Simulation summary

r²SCAN+rVV10 predicts that the reaction TaCl5 → TaCl4* + Cl* at a full inhibitor layer of aniline (bound by aniline → C6H6N* + ½ H2; 2.7 per nm²), less one molecule per cell, on W(110) (clean surface) (1.48 nm² cell) has a length of the reacting Ta–Cl bond in the transition-state structure of 2.72 Å, a length of the reacting Ta–W bond in the transition-state structure of 3.17 Å and a length of the reacting Cl–W bond in the transition-state structure of 2.43 Å.